## alpha-cristobalite SiO2 (101) surface carrying 4.9 × 10¹⁴ single silanols/cm², band of the antisymmetric N-C stretch of CH3 bonded to N (mixed with the rock of CH3 bonded to N; the lower in wavenumber of 2 such; one mode per cell) at the reacting site after the step O-H* + HfCp(NMe2)3 → O-Hf(C5H5)(NMe2)2* + HNMe2, 1.6 nm² supercell
PBEsol results
remark: not checked against measurements; the product may have lower forms; rough, from few k-points
infrared intensity (per cell, summed over both in-plane directions): 21 km/mol

## Si(110) slab with H atoms on the remaining surface sites, band of the Si-H stretch of SiH bonded to three Si (the lower in wavenumber of 2 such; one mode per cell) at the reacting site after the step SiH3CH3(g) → SiH3* + CH3* (at two bonded surface atoms (bare Si and bare Si)), 1.3 nm² supercell
r2SCAN+rVV10 results
remark: not checked against measurements; the product may have lower forms
infrared intensity (per cell, field normal to the surface): 7.0 km/mol